DFT results

| crystal | space group | system | theory | remark | ³³S nuclear quadrupole coupling constant [MHz] | net spin within the atom's Voronoi cell [electrons] |
|---|---|---|---|---|---|---|
| wurtzite AlN | P63mc | S on N's site next to a vacancy of Al, charge +1, spin 3/2, about Cs symmetry, nucleus: S with 3 Al at 2.26 to 2.30 Å, part of the defect, 2.93 Å from the atom with the most spin | DD-PBE0 on HSE06 geometries | the ground state is unsure | -3.93 | 0.154 |